When the (001) surface plane of Mg2Ti18Al4C15 (C2/m, #12) is calculated with DFT (r2SCAN), the WF is 4.23 eV.
We ran r2SCAN+rVV10 on the (112) surface plane of hafnium diantimonide (HfSb2) (I4/mcm, #140) and found that its WF is 4.56 eV.
We ran DFT (r2SCAN) on the (210) surface plane of TiCoP (Pnma, #62) (without spin polarization) and found that its WF is 4.32 eV.
When the (10-10) surface plane of Ta4AlC3 (P63/mmc, #194) is calculated with DFT (r2SCAN), the WF is 3.79 eV.
We ran DFT (r2SCAN) on the (103) surface plane of Fe2Co (P4/mmm, #123) and found that its WF is 4.90 eV.
We ran DFT (r2SCAN) on the (114) surface plane of Ta3Ru8Al5 (P4/mmm, #123) and found that its WF is 4.65 eV.
When the (20-21) surface plane of BaPt5 (P6/mmm, #191) is calculated with DFT (r2SCAN), the WF is 4.01 eV.
We ran DFT (r2SCAN) on the (0001) surface plane of Mo2Au2CO2 (R-3m, #166) and found that its WF is 7.31 eV.
When the (0001) surface of Bi2Sc3Hf4N6 (P-3m1) is calculated with DFT (r2SCAN), the WF is 3.65 eV.
We ran DFT (r2SCAN) on the (111) surface plane of YPt12Zn3 (Im-3m, #229) and found that its WF is 4.85 eV.
When the (0001) surface plane of LuPtAs (P-6m2, #187) is calculated with DFT (r2SCAN), the WF is 2.51 eV.
When the (11-20) surface plane of Sc4ZrNb3Al6 (P6mm, #183) is calculated with DFT (r2SCAN), the WF is 4.22 eV.
When the (201) surface of Fe2MnSi (P42/mmc) is calculated with DFT (r2SCAN), the WF is 4.34 eV.
When the (110) surface plane of Sc4Ag3Zn3 (P4/mmm, #123) is calculated with DFT (r2SCAN), the WF is 3.99 eV.
When the (111) surface plane of MgFe2Ir4Be (I41/amd, #141) is calculated with DFT (r2SCAN), the WF is 4.54 eV.
We ran DFT (r2SCAN) on the (100) surface plane of CuTiRuO6 (Cmmm, #65) and found that its WF is 6.80 eV.